## one sodium atom on an unsupported 1T-phase HfS<sub>2</sub> monolayer with one sulfur vacancy on the upper side
RPBE on r²SCAN+rVV10 geometries results
remark: the same calculation in r2SCAN+rVV10 missed its lab check; a site away from the opening is lower
binding energy (at its deepest site, against the free atom, positive if bound): 1.71 eV
energy relative to an adatom on the pristine sheet (at its deepest site): 0.32 eV